First-principles data

[r2SCAN meta-GGA] cubic NaAsF6 [#225]: theoretical bandgap energy = 6.55 eV
[r2SCAN meta-GGA] cubic Ra2YPaO6 [#225]: mean atomic volume = 17.4 A^3/atom
[anisotropic Eliashberg theory in r2SCAN] La2AcIn [P4/mmm]: anisotropic Migdal–Eliashberg critical temperature Tc calculated with r²SCAN = 12.8 K
[r2SCAN meta-GGA] tetragonal NbZn2Ga [#123]: r2SCAN electron-phonon resistivity at 300 K in the lowest-resistivity direction = 6.88 μΩ cm, r2SCAN electrical resistivity anisotropy ratio (max/min) = 1.1, phonon-limited electrical resistivity at 77 K from the Ziman formula = 0.88 μΩ cm, phonon-limited temperature coefficient of resistivity α (r2SCAN, 300 K) = 0.37 % per K, r2SCAN Drude scattering time τ at 300 K = 27.5 fs, ħω_p (r²SCAN) = 5.01 eV
[vdW-DF3-opt2] TaSeS [P3m1]: mean atomic volume = 20.2 A^3/atom
[r2SCAN meta-GGA] tetragonal Na3AsS4 [#121]: D_calc = 2.10 g/cm³, E_coh = 3.10 eV per atom
[r2SCAN with independent particles and HSE06's gap] tetragonal InNbO3 [#109]: independent-particle electronic dielectric constant = 9.67, polarization anisotropy of the absorption onset = 0.09 eV, theoretical maximum solar cell efficiency for a film 500 nm thick = 7.9 %, optical absorption coefficient α at 589 nm = 13.14 per μm
[r2SCAN+rVV10] 3R-MoS2 [#160]: formation energy per atom = -0.99 eV per atom; vs observed: MoS2 (P63/mmc): formation enthalpy -276 kJ/mol
[r2SCAN meta-GGA] ZnNi(CN)4 [P4/nmm]: net spin moment = 0.00 μB per atom
[r2SCAN+rVV10] tetragonal NbMo2Al [#131]: formation energy per atom = -0.25 eV per atom
[r2SCAN meta-GGA] hexagonal Y2Zn3P4 [#194]: net spin moment = 0.00 μB per atom
[r2SCAN meta-GGA] cubic Li2YSn [#225]: room-temperature resistivity = 37.3 μΩ cm